DFT results

With rVV10, we obtain for SnSiO4 in Cmmm, #65 a volume of 10 Å³ per atom.